Simulation summary

1. Sn at the coincidence interface of Rh(111) with Ta-terminated WC-type TaN(0001), most stable site, one solute atom per 1.00 nm², matched at 16:13 surface cells, rotated by 13.9°, TaN strained by 1.5% and 1.5%: r2SCAN (remark: an idealized interface, with no sites tried inside the TaN) nearest Rh neighbor distance of the Sn solute 2.70 Å, net atomic charge of the Sn solute (Bader) 0.80 e, V_Vor(Sn solute) 14.9 Å3